Q: What does LDA give for the non-polar Pbcn phase of HfO2 with 6.25% of the cations replaced by Al and 6.25% by Ta (zero external stress, random alloy modelled by one Hf28Al2Ta2O64 SQS) (remark: not checked against measurements)?
A: The relative energy with respect to the ferroelectric Pca2_1 phase is 78.7 meV per formula unit.